Task: estimate the HSE result for tetragonal Mg4VO5(001) (No. 87) (8.5 Å film) (remark: not the ground state).
Answer: average nearest-neighbour interatomic distance 2.087 angstrom, slab thickness d between the centres of the outermost atoms 6.438 angstrom and minimum atomic pair distance r_min 2.074 angstrom

Q: What does r²SCAN+D3(BJ)-ATM give for YPdAs (Pnma)?
A: The E_f is -1.3 eV/atom.

Q: What does DD-RSH-CAM give for a neutral Ge vacancy in Mg2GeSiO6 (P21/c) (40-atom cell)?
A: The theoretical highest occupied to lowest unoccupied eigenvalue gap is 3.803 eV, the net magnetic moment of the simulation cell (spin only) is 4 μ_B and the maximum local spin moment is 0.730 μ_B.

Task: estimate the GGA-PBEsol result for Ta2NbMo13 (P4/mmm).
Answer: shear modulus (VRH average) 124.8 GPa, Young's modulus E in the Hill approximation 323.9 GPa, ΔH_mix relative to Nb3Mo13 (Pm-3m) and Ta3Mo13 (Pm-3m) -0.174 meV atom⁻¹, Poisson's ratio from the Hill-averaged bulk and shear moduli 0.298, polycrystalline longitudinal sound velocity 6.199 km/s and transverse acoustic velocity vT in polycrystalline form 3.328 km/s